| Formula | Case | Theory | Remark | W 4f7/2 core-level binding energy (CLBE, Fermi-level reference, aligned to one measured peak) [eV] | ΔEB(W 4f7/2) relative to the substrate line [eV] |
|---|---|---|---|---|---|
| bare W(110) slab | surface W atom (bonded to 10 W, and to 2 Cl of the adsorbate; 0.1 Å above the adsorbate-free surface's top heavy atom) beside reacted PCl3 (split into P (on W) and 3 × Cl (on W)), coverage 0.88 per nm² | PBEsol ΔSCF on r²SCAN+rVV10 geometries | its lab check passed, but had no case like this; other products may be lower | 31.40 | 0.01 |